## B3 beryllium monosulfide, vanadium dopant on a beryllium site
r²SCAN with HSE06 band edges results
ZPL position for hole capture by a center of charge 0: 2.32 eV
relaxation energy for hole capture in charge state 0: 0.41 eV
⟨ħω⟩ (h⁺ capture, initial q = 0): 55 meV
lower limit of the Huang-Rhys parameter for hole capture at q = 0: 7.5
crossing-point barrier for nonradiative multiphonon hole capture by the center in charge state 0: 2.19 eV
peak emission energy Eem for hole capture at charge 0 (if radiative): 1.90 eV

## BaSi7N10 (Pc, #7), antisite nitrogen on the silicon sublattice, position 2a, x/a = 0.42, y/b = 0.03, z/c = 0.34
r²SCAN with HSE06 band edges results
remark: further charges may be stable
ZPL position for hole capture by a center of charge -2: 3.31 eV
relaxation energy for hole capture in charge state -2: 1.35 eV
⟨ħω⟩ (h⁺ capture, initial q = -2): 90 meV
lower limit of the Huang-Rhys parameter for hole capture at q = -2: 15.1
crossing-point barrier for nonradiative multiphonon hole capture by the center in charge state -2: 0.70 eV
peak emission energy Eem for hole capture at charge -2 (if radiative): 1.95 eV